one additional Ni atom in a low-density amorphous SiO2 network (for q = 0, averaged over cells with only the lowest-energy site of each counted) was studied in DD-PBE0 on r²SCAN geometries (remark: not checked against measurements; the glass is a bond-switching model), where its incorporation energy relative to an isolated Ni atom equals 0.57 eV.